{"compound": "Pt3S2Se4", "space_group": "C2/m, monoclinic", "system": "C2/m ordering, 44% unlike pairs", "method": "optB88-vdW", "remark": "doubtful: it includes the strain energy of another functional's geometry", "formation energy per atom [eV per atom]": -0.39}
{"compound": "cubic LaAlO3", "experiment": "LaAlO3 (perovskite, R-3c): formation enthalpy = -1801.6 kJ/mol (298 K)", "method": "PBE+D3(BJ)", "remark": "doubtful: it includes the strain energy of another functional's geometry", "formation energy per atom [eV per atom]": -3.36}
{"compound": "Nb2WCN2", "space_group": "Pm, monoclinic", "method": "SevenNet-l3i5 (machine-learned potential)", "formation energy per atom [eV per atom]": -0.49}
{"compound": "TiCrN2", "space_group": "P-3m1, trigonal", "method": "PBE", "remark": "doubtful: it includes the strain energy of another functional's geometry", "formation energy per atom [eV per atom]": -1.27}
{"compound": "SrIr2", "space_group": "Fd-3m", "method": "PET-OMat-S (machine-learned potential)", "formation energy per atom [eV per atom]": -0.26}
{"compound": "Ca4Cr2O7", "space_group": "Cmce, orthorhombic", "method": "PBE+U", "formation energy per atom [eV per atom]": -2.87}
{"compound": "WZrS2Se2", "space_group": "P3m1, trigonal", "method": "rev-vdW-DF2", "formation energy per atom [eV per atom]": -0.98}
{"compound": "Na4Mn4PAs3", "space_group": "Pmm2, orthorhombic", "system": "ferromagnetic", "method": "PBEsol", "formation energy per atom [eV per atom]": -0.33}
{"compound": "ScGa2AlO6", "space_group": "R3, rhombohedral", "method": "r2SCAN", "formation energy per atom [eV per atom]": -2.79}
{"compound": "TaNbP2", "space_group": "Pmm2", "method": "PBE", "formation energy per atom [eV per atom]": -1.00}
{"compound": "Sn2Pb4Se3Te3", "space_group": "Cm, monoclinic", "method": "PBE", "formation energy per atom [eV per atom]": -0.47}
{"compound": "Mg8S4Se3Te", "space_group": "P3m1", "method": "MACE-MPA-0 (machine-learned potential)", "formation energy per atom [eV per atom]": -1.27}